{"formula": "MnGe2 (manganese germanide)", "sg": "P4/mmm", "case": "spins ferromagnetic", "xc": "r2SCAN meta-GGA", "remark": "doubtful", "formation enthalpy [eV/atom]": 0.06}